adsorbate-free Cu(111) surface, ordered monolayer of the carboxylic acid C7H5F9O2 (R-COOH → RCOO* + ½ H2, R = 1H,1H,2H,2H-perfluorohexyl), 3.64 molecules per nm², 2 per cell / rev-vdW-DF2 (remark: this kind of calculation missed its lab check) / z_max(molecules) − z_max(uncoated surface), excluding H atoms: 10.5 Å
bare α-Al2O3(0001) slab, ordered monolayer of the carboxylic acid C12H24O3 (R-COOH → RCOO* + H*, R = 11-hydroxyundecyl, H* on a surface anion), 2.56 molecules per nm², 1 per cell / rev-vdW-DF2 (remark: this kind of calculation missed its lab check) / z_max(molecules) − z_max(uncoated surface), excluding H atoms: 9.7 Å
adsorbate-free Mo(110) surface, ordered monolayer of the sulfonic acid C18H38O3S (R-SO3H → RSO3* + ½ H2, R = octadecyl), 3.58 molecules per nm², 1 per cell / rev-vdW-DF2 (remark: this kind of calculation missed its lab check) / z_max(molecules) − z_max(uncoated surface), excluding H atoms: 17.5 Å
bare monoclinic WO3(001), ordered monolayer of the alcohol C18H38O (R-OH → RO* + H*, R = octadecyl, H* on a surface anion), 3.69 molecules per nm², 2 per cell / rev-vdW-DF2 (remark: this kind of calculation missed its lab check; protons moved, so the layer isn't quite the equation's product) / z_max(molecules) − z_max(uncoated surface), excluding H atoms: 14.8 Å